Relaxed structures from a DFT study of Sc on Si's site at the Si core of the basal 30° Shockley partial in SiC (P63mc)

They can include metastable forms and reference structures, such as a clean host or a free molecule. Learned potentials proposed many of the starting structures, and made any amorphous part.

The defect in the dipole's cell (C448ScSi447, charge -1), relaxed in r2SCAN:
896
Lattice="19.1785 -20.1684 -0.681 18.2296 20.1684 0.7312 0 0 12.3107" pbc="T T T"
Si 11.867 0.265 0.045
Si 20.797 -2.197 0.139
C 15.39 -0.33 0.085
C 17.272 -17.957 0.193
Si 20.835 -17.332 0.197
C 20.889 -5.355 0.244
Si 19.1 -4.728 0.23
C 19.033 -2.833 0.163
C 24.447 -2.81 0.173
Si 15.487 -2.219 0.192
Si 26.258 -2.174 0.247
C 15.553 -15.435 0.284
C 20.887 -15.442 0.25
Si 19.113 -14.809 0.26
C 19.14 -12.914 0.291
C 24.501 -12.927 0.316
Si 15.584 -12.289 0.323
Si 20.925 -12.289 0.292
C 15.592 -10.404 0.324
C 20.931 -10.399 0.304
Si 17.369 -9.772 0.302
Si 22.713 -9.763 0.327
C 17.36 -7.88 0.284
C 22.703 -7.866 0.322
Si 15.582 -7.261 0.297
Si 20.917 -7.244 0.285
C 15.559 -5.376 0.27
Si 13.78 -4.756 0.31
Si 24.48 -4.706 0.277
C 13.737 -2.863 0.274
Si 10.248 -2.318 0.336
C 13.806 -12.904 0.361
C 10.257 -10.39 0.424
C 26.288 -10.405 0.389
Si 12.037 -9.775 0.373
C 12.033 -7.893 0.354
Si 10.253 -7.286 0.415
Si 26.285 -7.22 0.407
C 10.249 -5.414 0.42
C 26.283 -5.328 0.386
Si 28.073 -9.77 0.457
C 28.071 -7.864 0.486
Si 8.479 -4.785 0.495
C 8.486 -2.906 0.535
C 31.691 -5.359 0.61
Si 29.915 -4.706 0.562
Si 8.667 0.248 0.592
C 3.223 -2.845 0.668
C 30.003 -2.812 0.656
Si 5 -2.221 0.651
Si 31.783 -2.197 0.717
C 5.075 -0.327 0.75
C 31.893 -0.299 0.847
Si 3.326 0.313 0.779
Si 35.424 0.32 0.842
Si 30.15 0.337 0.915
C 3.426 2.203 0.875
Si 7.05 2.788 0.939
C 8.847 2.115 0.99
C 30.206 2.24 1.024
Si 33.739 2.843 0.962
C 7.09 4.685 0.998
Si 5.303 5.339 0.966
Si 7.111 7.862 1.043
Si 28.48 2.964 1.131
Si 10.697 5.298 1.124
Si 32.017 5.372 1.066
C 10.69 7.211 1.127
C 28.491 4.824 1.156
Si 26.711 5.419 1.232
C 26.709 7.299 1.226
Si 12.473 7.851 1.209
Si 28.488 7.904 1.167
C 12.468 9.749 1.221
Si 24.927 10.399 1.224
C 24.93 12.281 1.221
C 24.999 2.244 1.299
C 12.496 4.683 1.259
C 23.183 4.752 1.314
Si 16.076 5.349 1.327
Si 21.405 5.371 1.337
C 16.052 7.245 1.284
C 21.384 7.265 1.306
Si 17.828 7.875 1.303
Si 23.155 7.896 1.28
C 17.82 9.764 1.293
C 23.15 9.777 1.263
Si 14.251 10.387 1.265
Si 19.598 10.399 1.292
C 14.261 12.286 1.287
C 19.607 12.292 1.3
Si 12.48 12.918 1.255
Si 17.831 12.914 1.31
Si 23.16 12.908 1.269
C 17.859 14.804 1.343
C 23.176 14.792 1.301
Si 16.087 15.437 1.345
Si 21.413 15.431 1.338
Si 25.079 0.336 1.407
C 14.337 2.19 1.42
C 19.7 2.218 1.422
Si 12.522 2.786 1.353
Si 17.915 2.837 1.423
Si 23.224 2.859 1.36
C 17.863 4.727 1.355
C 16.142 17.333 1.408
Si 17.928 17.963 1.422
C 23.342 -0.301 1.509
Si 19.802 0.322 1.529
C 18.007 19.859 1.499
C 18.052 -0.32 1.572
Si 14.448 0.299 1.598
C 19.932 -17.959 1.722
Si 18.167 -17.329 1.741
C 16.384 -2.846 1.732
C 21.727 -2.823 1.691
Si 18.14 -2.209 1.686
Si 23.507 -2.188 1.677
C 12.659 -0.352 1.693
C 18.216 -15.44 1.794
Si 16.446 -14.806 1.823
Si 21.792 -14.815 1.799
C 21.818 -12.917 1.829
Si 18.251 -12.29 1.834
C 18.259 -10.403 1.839
Si 20.038 -9.768 1.839
C 14.693 -7.881 1.845
C 20.027 -7.873 1.825
Si 18.246 -7.253 1.816
C 18.22 -5.366 1.78
C 23.58 -5.337 1.822
Si 16.438 -4.739 1.792
Si 21.781 -4.718 1.774
Si 12.824 -2.234 1.806
C 16.471 -12.913 1.853
Si 12.924 -12.276 1.91
Si 23.606 -12.294 1.853
C 12.928 -10.398 1.904
C 23.609 -10.4 1.872
Si 14.702 -9.772 1.865
Si 25.393 -9.762 1.92
C 25.386 -7.858 1.932
Si 12.913 -7.267 1.881
Si 23.597 -7.231 1.865
C 12.892 -5.38 1.865
Si 11.113 -4.758 1.942
Si 27.194 -4.659 1.924
C 11.064 -2.832 1.949
C 27.216 -2.727 1.875
Si 9.364 -9.775 1.971
C 9.363 -7.898 1.96
Si 7.59 -7.277 2.02
Si 28.968 -7.225 2.043
C 7.599 -5.4 2.044
C 28.983 -5.322 2.065
Si 5.84 -4.75 2.105
Si 7.665 -2.259 2.117
Si 32.592 -4.724 2.172
C 5.877 -2.856 2.164
C 32.659 -2.828 2.25
Si 2.352 -2.208 2.218
Si 29.066 -2.167 2.168
C 7.826 -0.367 2.195
Si 34.446 -2.203 2.279
C 2.422 -0.313 2.296
Si 0.669 0.319 2.319
Si 6.026 0.288 2.278
Si 27.633 0.542 2.338
C 34.529 -0.306 2.372
Si 32.768 0.328 2.409
C 6.125 2.175 2.446
Si 4.344 2.821 2.431
C 29.277 -0.294 2.459
C 32.848 2.219 2.498
C 4.394 4.713 2.489
Si 9.78 2.728 2.62
Si 31.092 2.858 2.565
C 9.79 4.645 2.627
C 31.126 4.75 2.611
Si 8 5.31 2.561
C 8.008 7.221 2.587
C 27.62 2.365 2.694
Si 29.37 5.417 2.687
C 29.377 7.296 2.697
Si 9.793 7.85 2.656
C 9.789 9.752 2.686
Si 25.85 2.912 2.81
C 25.828 4.79 2.787
Si 13.394 5.329 2.8
Si 24.055 5.395 2.837
C 13.375 7.229 2.763
C 18.721 7.255 2.849
C 24.044 7.283 2.816
Si 15.154 7.865 2.812
Si 20.494 7.884 2.843
Si 25.818 7.904 2.771
C 15.146 9.757 2.81
C 20.487 9.77 2.828
C 25.815 9.779 2.755
Si 11.571 10.391 2.75
Si 16.927 10.393 2.83
Si 22.263 10.402 2.807
C 11.574 12.297 2.779
C 16.937 12.289 2.845
C 22.27 12.291 2.81
Si 15.158 12.914 2.836
Si 20.498 12.914 2.839
C 11.605 2.136 2.896
C 22.353 2.229 2.918
Si 15.236 2.824 2.948
Si 20.575 2.847 2.945
C 15.189 4.713 2.866
C 20.526 4.737 2.888
Si 18.745 5.36 2.887
C 15.189 14.805 2.87
C 20.521 14.801 2.872
Si 18.754 15.435 2.891
C 18.802 17.329 2.95
C 26.048 -0.249 2.974
Si 22.447 0.331 3.033
C 17.032 2.207 2.971
C 15.397 -0.334 3.128
C 20.695 -0.31 3.084
Si 17.144 0.311 3.084
C 19.044 -2.833 3.235
Si 20.814 -2.199 3.208
C 17.272 -17.956 3.271
Si 20.836 -17.333 3.273
C 20.888 -15.443 3.328
Si 19.113 -14.809 3.338
C 15.558 -5.377 3.344
C 20.891 -5.354 3.32
Si 19.102 -4.728 3.306
C 13.736 -2.867 3.331
C 24.445 -2.788 3.26
Si 15.484 -2.222 3.256
Si 26.238 -2.117 3.307
Si 11.79 0.255 3.294
C 15.554 -15.434 3.362
C 13.807 -12.904 3.438
C 19.14 -12.914 3.368
C 24.499 -12.925 3.394
Si 15.585 -12.289 3.399
Si 20.925 -12.29 3.37
C 15.592 -10.404 3.398
C 20.931 -10.4 3.381
Si 12.037 -9.775 3.449
Si 17.368 -9.773 3.378
Si 22.713 -9.763 3.404
C 12.033 -7.892 3.432
C 17.359 -7.881 3.36
C 22.703 -7.865 3.398
Si 15.581 -7.262 3.375
Si 20.917 -7.244 3.363
C 26.283 -5.304 3.45
Si 13.78 -4.758 3.382
Si 24.479 -4.689 3.359
C 10.257 -10.388 3.501
C 26.289 -10.406 3.468
Si 28.071 -9.767 3.534
Si 10.253 -7.287 3.483
Si 26.284 -7.211 3.479
C 10.247 -5.416 3.49
C 28.068 -7.857 3.563
Si 8.476 -4.791 3.583
Si 29.897 -4.699 3.641
C 8.473 -2.917 3.646
Si 10.227 -2.317 3.597
C 31.679 -5.351 3.685
C 3.224 -2.844 3.74
C 29.947 -2.804 3.717
Si 5.001 -2.221 3.72
Si 31.758 -2.19 3.789
C 5.084 -0.326 3.793
Si 3.33 0.312 3.836
Si 8.593 0.263 3.841
C 31.865 -0.293 3.939
Si 35.427 0.321 3.921
C 3.429 2.202 3.95
Si 30.102 0.348 4.01
Si 7.036 2.804 4.024
Si 33.74 2.845 4.04
Si 5.299 5.344 4.045
C 8.811 2.139 4.086
C 30.205 2.24 4.107
C 7.082 4.695 4.077
Si 32.018 5.373 4.144
Si 7.111 7.861 4.122
C 10.216 -0.507 4.159
Si 28.472 2.928 4.219
C 28.487 4.806 4.235
Si 10.699 5.298 4.198
C 10.691 7.211 4.204
Si 28.488 7.907 4.244
C 12.501 4.688 4.33
Si 26.713 5.418 4.308
C 26.71 7.298 4.302
Si 12.473 7.853 4.286
C 12.466 9.752 4.298
C 23.15 9.778 4.34
Si 14.25 10.389 4.342
Si 24.927 10.4 4.301
C 24.931 12.282 4.298
Si 12.475 12.924 4.333
Si 23.161 12.909 4.344
C 24.994 2.266 4.373
Si 12.536 2.796 4.425
Si 23.22 2.866 4.435
C 17.861 4.726 4.433
C 23.18 4.756 4.391
Si 16.074 5.348 4.404
Si 21.403 5.374 4.414
C 16.051 7.245 4.362
C 21.383 7.267 4.383
Si 17.828 7.875 4.381
Si 23.154 7.897 4.356
C 17.819 9.765 4.37
Si 19.598 10.399 4.369
C 14.257 12.29 4.364
C 19.607 12.292 4.378
Si 17.832 12.914 4.388
C 17.86 14.803 4.421
C 23.177 14.792 4.373
Si 16.089 15.437 4.423
Si 21.413 15.431 4.413
Si 25.11 0.371 4.484
C 14.354 2.191 4.493
C 19.697 2.217 4.498
Si 17.912 2.835 4.5
C 16.149 17.332 4.486
Si 17.931 17.963 4.5
C 18.032 -0.319 4.648
C 23.356 -0.286 4.575
Si 19.79 0.321 4.605
C 18.009 19.859 4.578
C 12.844 -0.367 4.749
Si 14.534 0.297 4.66
C 19.935 -17.96 4.8
Si 18.168 -17.33 4.819
C 16.372 -2.843 4.806
C 21.726 -2.818 4.765
Si 18.133 -2.209 4.757
Si 23.504 -2.174 4.761
C 18.216 -15.44 4.872
Si 16.445 -14.806 4.901
Si 21.789 -14.811 4.877
C 16.47 -12.913 4.931
C 21.817 -12.915 4.907
Si 18.251 -12.29 4.912
Si 23.606 -12.293 4.931
C 18.258 -10.403 4.917
C 23.609 -10.399 4.949
Si 14.707 -9.778 4.943
Si 20.037 -9.768 4.916
C 14.704 -7.894 4.923
C 20.026 -7.874 4.902
Si 18.244 -7.253 4.893
Si 23.596 -7.228 4.94
C 12.926 -5.419 4.943
C 18.216 -5.365 4.855
C 23.578 -5.335 4.894
Si 16.433 -4.738 4.868
Si 21.781 -4.715 4.85
C 27.19 -2.722 4.9
Si 12.87 -2.261 4.88
Si 12.924 -12.275 4.987
C 12.929 -10.396 4.982
Si 9.366 -9.771 5.05
Si 25.393 -9.759 4.996
C 9.365 -7.89 5.038
C 25.386 -7.851 5.005
Si 12.93 -7.287 4.959
Si 11.153 -4.838 5.016
Si 27.184 -4.648 4.999
C 11.164 -3.009 5.019
Si 7.589 -7.278 5.099
Si 28.964 -7.22 5.122
C 7.591 -5.405 5.124
C 28.975 -5.318 5.144
Si 5.83 -4.756 5.183
Si 32.59 -4.723 5.246
C 5.845 -2.869 5.244
Si 7.602 -2.251 5.199
Si 29.022 -2.152 5.245
C 32.657 -2.829 5.311
Si 2.359 -2.209 5.296
Si 34.445 -2.202 5.349
C 7.614 -0.357 5.296
C 2.441 -0.313 5.372
C 34.532 -0.306 5.445
Si 0.678 0.318 5.397
Si 5.929 0.304 5.37
C 29.165 -0.262 5.519
Si 32.775 0.33 5.477
C 6.101 2.189 5.526
Si 4.333 2.832 5.511
C 32.85 2.221 5.574
Si 31.095 2.861 5.639
C 4.388 4.721 5.567
Si 8.002 5.312 5.638
Si 9.799 2.741 5.688
C 9.796 4.653 5.704
C 31.127 4.752 5.688
C 8.008 7.222 5.666
Si 9.793 7.851 5.734
C 27.588 2.384 5.766
Si 29.371 5.423 5.755
C 13.374 7.228 5.841
C 29.378 7.3 5.771
Si 25.818 7.905 5.848
C 9.788 9.755 5.763
C 25.817 9.781 5.832
Si 11.57 10.394 5.828
C 10.243 -0.515 5.899
Si 25.83 2.942 5.881
C 15.187 4.713 5.947
C 25.822 4.811 5.863
Si 13.392 5.326 5.881
Si 24.049 5.405 5.914
C 18.72 7.256 5.926
C 24.041 7.289 5.893
Si 15.154 7.865 5.889
Si 20.493 7.886 5.92
C 15.145 9.757 5.887
C 20.487 9.772 5.905
Si 16.927 10.393 5.907
Si 22.264 10.403 5.884
C 11.571 12.3 5.857
C 16.936 12.29 5.922
C 22.271 12.292 5.887
Si 15.156 12.914 5.913
Si 20.499 12.915 5.917
C 15.187 14.805 5.945
C 20.523 14.802 5.949
C 25.943 -0.271 6.031
C 11.636 2.154 5.955
C 22.348 2.235 5.992
Si 15.234 2.823 6.029
Si 20.573 2.848 6.02
C 20.524 4.739 5.965
Si 18.744 5.361 5.963
Si 18.755 15.436 5.969
C 18.806 17.331 6.028
Si 22.444 0.337 6.102
Si 27.587 0.561 6.129
C 17.031 2.207 6.053
C 15.39 -0.33 6.239
C 20.691 -0.309 6.152
Si 11.867 0.265 6.201
Si 17.141 0.311 6.182
C 17.271 -17.957 6.349
C 19.03 -2.834 6.303
C 24.425 -2.796 6.34
Si 15.486 -2.219 6.346
Si 20.794 -2.199 6.275
Si 20.835 -17.332 6.353
C 15.552 -15.435 6.44
C 20.887 -15.442 6.406
Si 19.113 -14.809 6.416
C 19.14 -12.914 6.446
Si 20.925 -12.289 6.448
C 17.36 -7.88 6.439
Si 20.917 -7.243 6.438
C 15.559 -5.376 6.425
C 20.888 -5.355 6.393
Si 19.1 -4.728 6.38
Si 24.47 -4.693 6.438
C 13.737 -2.863 6.429
Si 26.22 -2.132 6.375
C 13.805 -12.904 6.517
C 24.502 -12.927 6.472
Si 15.584 -12.289 6.479
C 15.592 -10.404 6.479
C 20.93 -10.4 6.459
C 26.288 -10.402 6.545
Si 12.037 -9.775 6.529
Si 17.368 -9.772 6.457
Si 22.713 -9.763 6.48
C 12.033 -7.892 6.51
C 22.701 -7.867 6.472
Si 15.582 -7.261 6.453
C 26.274 -5.305 6.522
Si 13.78 -4.756 6.465
Si 10.248 -2.318 6.492
C 10.257 -10.39 6.579
Si 28.071 -9.764 6.612
C 28.067 -7.855 6.641
Si 10.253 -7.286 6.571
Si 26.282 -7.206 6.556
C 10.249 -5.414 6.575
Si 8.479 -4.785 6.65
Si 29.901 -4.693 6.714
C 8.486 -2.906 6.69
Si 8.666 0.248 6.747
C 31.681 -5.352 6.76
C 3.224 -2.845 6.824
C 29.98 -2.798 6.766
Si 5 -2.221 6.807
Si 31.772 -2.192 6.852
C 5.075 -0.327 6.905
Si 3.326 0.313 6.935
C 31.883 -0.296 6.999
Si 35.423 0.32 6.997
C 3.426 2.203 7.031
Si 30.134 0.339 7.073
C 8.847 2.115 7.145
Si 7.05 2.788 7.095
Si 33.738 2.844 7.118
Si 5.303 5.34 7.122
C 30.202 2.242 7.177
C 7.09 4.685 7.153
Si 32.016 5.372 7.222
Si 7.112 7.864 7.199
Si 28.48 2.978 7.285
C 28.492 4.836 7.307
Si 10.697 5.298 7.279
C 10.69 7.212 7.282
Si 28.488 7.904 7.322
C 24.976 2.294 7.433
C 12.496 4.683 7.414
Si 26.709 5.422 7.387
C 16.052 7.246 7.439
C 26.708 7.301 7.381
Si 12.473 7.854 7.363
Si 23.153 7.898 7.435
C 12.466 9.753 7.375
C 17.82 9.765 7.448
C 23.15 9.778 7.418
Si 14.25 10.39 7.42
Si 19.598 10.399 7.447
Si 24.927 10.399 7.38
C 14.258 12.289 7.441
C 24.93 12.281 7.376
Si 12.475 12.924 7.411
Si 23.16 12.908 7.424
Si 12.523 2.786 7.509
Si 23.213 2.88 7.509
C 17.863 4.727 7.51
C 23.173 4.767 7.468
Si 16.076 5.349 7.482
Si 21.399 5.378 7.492
C 21.381 7.27 7.461
Si 17.828 7.876 7.458
C 19.607 12.293 7.455
Si 17.831 12.915 7.465
C 17.859 14.804 7.498
C 23.177 14.792 7.456
Si 16.087 15.438 7.5
Si 21.413 15.431 7.494
Si 25.048 0.395 7.56
C 14.338 2.19 7.576
C 19.701 2.218 7.576
Si 17.915 2.837 7.578
C 16.142 17.333 7.562
Si 17.928 17.963 7.577
C 18.051 -0.321 7.725
C 23.32 -0.288 7.659
Si 19.801 0.321 7.682
C 18.007 19.859 7.654
C 21.683 -2.818 7.822
Si 18.142 -2.21 7.836
Si 23.46 -2.185 7.836
C 12.66 -0.352 7.848
Si 14.45 0.298 7.753
C 19.932 -17.959 7.878
Si 18.166 -17.329 7.896
C 18.215 -15.44 7.949
C 18.221 -5.364 7.934
Si 16.439 -4.739 7.946
Si 21.776 -4.711 7.924
C 16.385 -2.846 7.885
C 27.299 -2.762 7.851
Si 16.445 -14.806 7.979
Si 21.792 -14.814 7.954
C 16.471 -12.913 8.009
C 21.819 -12.916 7.985
Si 18.251 -12.29 7.99
Si 23.607 -12.291 8.008
C 18.259 -10.402 7.995
C 23.61 -10.395 8.026
Si 14.702 -9.772 8.021
Si 20.038 -9.767 7.994
C 14.694 -7.881 8.001
C 20.028 -7.872 7.98
Si 12.913 -7.267 8.037
Si 18.247 -7.252 7.971
Si 23.594 -7.232 8.014
C 12.892 -5.38 8.021
C 23.57 -5.351 7.963
Si 12.826 -2.234 7.961
Si 12.923 -12.276 8.066
C 12.928 -10.398 8.059
Si 9.365 -9.775 8.127
Si 25.395 -9.753 8.076
C 9.363 -7.899 8.115
C 25.388 -7.842 8.086
Si 11.113 -4.758 8.098
Si 27.203 -4.629 8.052
C 11.065 -2.832 8.105
Si 7.59 -7.277 8.176
Si 28.968 -7.219 8.199
C 7.599 -5.401 8.2
C 28.986 -5.322 8.22
Si 5.84 -4.75 8.261
Si 32.589 -4.724 8.323
C 5.877 -2.856 8.32
Si 7.665 -2.259 8.272
Si 29.059 -2.172 8.301
C 32.648 -2.827 8.392
Si 2.351 -2.208 8.374
Si 34.439 -2.202 8.429
C 7.826 -0.367 8.351
Si 6.026 0.288 8.434
C 2.422 -0.313 8.451
C 34.526 -0.306 8.525
Si 0.669 0.319 8.474
Si 27.615 0.57 8.48
C 29.259 -0.293 8.617
Si 32.763 0.327 8.562
C 6.125 2.175 8.601
Si 4.344 2.821 8.587
C 4.394 4.713 8.644
C 32.846 2.219 8.652
Si 31.089 2.856 8.72
Si 8 5.311 8.717
C 8.008 7.222 8.743
C 27.628 2.393 8.842
Si 9.78 2.728 8.775
C 9.79 4.646 8.782
C 31.124 4.749 8.767
Si 29.368 5.418 8.843
Si 9.792 7.852 8.812
C 9.788 9.756 8.84
C 25.825 4.794 8.943
C 13.376 7.229 8.917
C 29.377 7.297 8.854
Si 25.818 7.903 8.927
C 25.816 9.779 8.911
Si 11.571 10.393 8.906
C 11.574 12.297 8.935
Si 25.845 2.911 8.96
C 15.189 4.713 9.022
C 20.523 4.74 9.043
Si 13.395 5.329 8.955
Si 18.743 5.361 9.042
Si 24.053 5.399 8.992
C 18.72 7.256 9.004
C 24.042 7.286 8.971
Si 15.154 7.865 8.967
Si 20.492 7.886 8.999
C 15.146 9.757 8.964
C 20.486 9.772 8.984
Si 16.927 10.394 8.985
Si 22.263 10.403 8.963
C 16.937 12.29 8.999
C 22.27 12.291 8.965
Si 15.157 12.914 8.99
Si 20.498 12.915 8.995
C 15.187 14.806 9.023
C 20.521 14.801 9.027
Si 18.753 15.435 9.046
C 25.994 -0.075 9.06
C 11.605 2.136 9.051
C 17.034 2.206 9.127
C 22.352 2.238 9.074
Si 15.238 2.824 9.103
Si 20.575 2.849 9.1
C 18.801 17.329 9.105
C 20.689 -0.308 9.241
Si 17.146 0.31 9.24
Si 22.439 0.338 9.186
C 15.399 -0.334 9.284
C 17.271 -17.957 9.426
Si 20.836 -17.333 9.428
C 24.226 -2.85 9.389
C 19.035 -2.833 9.391
Si 15.487 -2.223 9.411
Si 20.802 -2.2 9.362
Si 11.79 0.255 9.449
C 15.553 -15.435 9.517
C 20.888 -15.442 9.483
Si 19.113 -14.809 9.493
C 19.141 -12.914 9.524
C 24.499 -12.923 9.549
Si 20.925 -12.289 9.525
C 20.931 -10.399 9.536
Si 17.369 -9.772 9.534
C 17.361 -7.879 9.515
Si 15.582 -7.261 9.53
Si 20.918 -7.241 9.518
C 15.56 -5.376 9.5
C 20.892 -5.351 9.475
Si 13.782 -4.758 9.538
Si 19.102 -4.727 9.462
Si 24.437 -4.68 9.506
C 13.738 -2.867 9.486
C 13.806 -12.904 9.594
Si 15.584 -12.289 9.555
C 15.592 -10.404 9.554
C 26.288 -10.404 9.622
Si 12.037 -9.775 9.605
Si 22.713 -9.762 9.559
C 12.033 -7.893 9.587
C 22.703 -7.865 9.553
Si 10.253 -7.287 9.639
Si 26.285 -7.183 9.635
C 10.247 -5.416 9.646
C 26.283 -5.257 9.611
Sc 26.248 -2.139 9.578
C 10.257 -10.389 9.657
Si 28.07 -9.763 9.689
C 28.067 -7.852 9.718
Si 8.476 -4.791 9.739
C 31.686 -5.356 9.839
Si 29.903 -4.707 9.796
C 8.474 -2.917 9.801
Si 10.228 -2.316 9.752
C 3.223 -2.844 9.895
C 29.958 -2.811 9.867
Si 5.001 -2.221 9.876
Si 31.758 -2.194 9.94
C 5.084 -0.326 9.948
Si 3.33 0.312 9.991
Si 8.593 0.263 9.997
C 31.865 -0.296 10.093
Si 35.425 0.32 10.075
C 3.428 2.202 10.105
Si 30.098 0.339 10.164
C 8.811 2.139 10.241
Si 7.036 2.804 10.179
Si 33.739 2.844 10.194
C 7.082 4.695 10.232
Si 5.299 5.345 10.2
C 10.216 -0.507 10.314
C 30.205 2.235 10.263
Si 32.017 5.372 10.299
Si 7.111 7.863 10.276
Si 28.474 2.928 10.371
C 28.487 4.806 10.394
Si 10.699 5.298 10.353
C 10.691 7.211 10.358
Si 12.474 7.851 10.44
Si 28.487 7.905 10.401
C 24.987 2.283 10.542
C 12.502 4.688 10.485
C 23.177 4.761 10.547
Si 26.711 5.413 10.464
C 16.051 7.244 10.517
C 21.382 7.268 10.539
C 26.709 7.296 10.459
Si 17.827 7.875 10.537
Si 23.154 7.897 10.512
C 12.468 9.749 10.452
C 17.819 9.765 10.526
C 23.15 9.778 10.496
Si 14.251 10.388 10.497
Si 19.598 10.399 10.525
Si 24.927 10.4 10.457
C 14.26 12.287 10.519
C 19.607 12.292 10.533
C 24.93 12.282 10.453
Si 12.478 12.92 10.488
Si 17.831 12.914 10.543
Si 23.16 12.909 10.499
C 23.177 14.792 10.529
Si 25.099 0.387 10.61
C 14.354 2.191 10.648
Si 12.536 2.796 10.58
Si 23.218 2.872 10.594
C 17.862 4.726 10.589
Si 16.075 5.348 10.56
Si 21.402 5.376 10.569
C 17.859 14.804 10.576
Si 16.087 15.437 10.577
Si 21.413 15.431 10.569
C 16.143 17.332 10.639
C 23.349 -0.284 10.73
C 19.699 2.217 10.656
Si 17.913 2.835 10.657
Si 17.928 17.963 10.655
C 18.007 19.859 10.733
C 18.034 -0.319 10.807
Si 14.534 0.297 10.816
Si 19.793 0.32 10.764
C 21.689 -2.817 10.943
Si 18.136 -2.209 10.918
Si 23.464 -2.184 10.901
C 12.845 -0.366 10.905
C 19.935 -17.96 10.955
Si 18.167 -17.331 10.973
C 18.216 -15.44 11.027
Si 21.789 -14.81 11.032
Si 18.245 -7.251 11.049
C 18.218 -5.363 11.013
Si 16.434 -4.737 11.025
Si 21.778 -4.712 11.011
C 16.375 -2.842 10.965
Si 12.871 -2.261 11.035
Si 16.446 -14.807 11.056
C 16.47 -12.913 11.086
C 21.817 -12.914 11.063
Si 12.924 -12.276 11.143
Si 18.251 -12.29 11.067
Si 23.606 -12.292 11.086
C 12.928 -10.397 11.137
C 18.258 -10.402 11.072
C 23.61 -10.396 11.105
Si 14.707 -9.778 11.098
Si 20.038 -9.767 11.072
Si 25.395 -9.755 11.15
C 14.704 -7.894 11.078
C 20.027 -7.872 11.058
Si 12.93 -7.287 11.114
Si 23.595 -7.231 11.098
C 12.926 -5.419 11.098
C 23.572 -5.347 11.057
Si 9.366 -9.771 11.205
C 9.365 -7.891 11.194
C 25.388 -7.845 11.16
Si 11.153 -4.838 11.172
Si 27.237 -4.68 11.198
C 11.165 -3.009 11.174
Si 7.589 -7.278 11.255
Si 28.98 -7.239 11.277
C 7.591 -5.405 11.28
C 29.01 -5.358 11.303
Si 5.83 -4.756 11.339
C 27.38 -2.852 11.298
Si 32.592 -4.726 11.402
C 5.845 -2.869 11.399
Si 7.602 -2.251 11.354
Si 29.08 -2.187 11.444
C 32.652 -2.831 11.472
Si 2.358 -2.209 11.451
Si 34.442 -2.203 11.505
C 7.614 -0.357 11.451
C 2.441 -0.313 11.527
Si 5.929 0.304 11.525
C 34.533 -0.307 11.6
Si 0.677 0.317 11.551
Si 32.776 0.327 11.63
C 29.182 -0.278 11.686
C 6.101 2.189 11.681
C 32.85 2.219 11.729
Si 4.333 2.833 11.667
C 4.388 4.721 11.722
Si 9.799 2.741 11.843
Si 31.095 2.858 11.793
C 31.127 4.75 11.843
Si 8.002 5.312 11.793
C 8.008 7.222 11.821
C 27.593 2.364 11.921
C 9.796 4.653 11.859
Si 29.371 5.419 11.913
C 29.378 7.297 11.929
Si 9.793 7.85 11.888
C 9.789 9.754 11.916
Si 25.837 2.928 12.044
C 25.824 4.8 12.025
Si 13.392 5.325 12.036
C 13.374 7.227 11.996
C 24.042 7.285 12.049
Si 15.154 7.864 12.045
Si 25.819 7.903 12.004
C 15.146 9.756 12.042
C 25.817 9.78 11.988
Si 11.575 10.387 11.983
Si 22.264 10.403 12.04
C 11.583 12.286 12.012
C 22.271 12.292 12.043
C 10.243 -0.515 12.054
C 11.636 2.154 12.11
C 15.187 4.712 12.103
C 20.526 4.737 12.121
Si 18.745 5.36 12.119
Si 24.052 5.399 12.07
C 18.721 7.255 12.081
Si 20.494 7.884 12.076
C 20.487 9.771 12.062
Si 16.927 10.393 12.063
C 16.937 12.289 12.078
Si 15.158 12.913 12.068
Si 20.498 12.915 12.072
C 15.189 14.804 12.102
C 20.522 14.802 12.104
Si 18.754 15.436 12.124
C 25.963 -0.313 12.156
C 17.031 2.207 12.209
C 22.353 2.232 12.154
Si 15.234 2.823 12.184
Si 20.575 2.847 12.179
C 18.804 17.331 12.183
C 20.697 -0.308 12.318
Si 17.142 0.312 12.339
Si 22.452 0.334 12.256
Si 27.597 0.538 12.281
